According to r2SCAN meta-GGA, a pair made of interstitial F and In at a substitutional site in diamond cubic Si (charge 0, C1 but nearly Cs symmetry, atom: the defect's F, with 1 Si and 1 In as neighbours) has a Si-F-In angle of 151 °.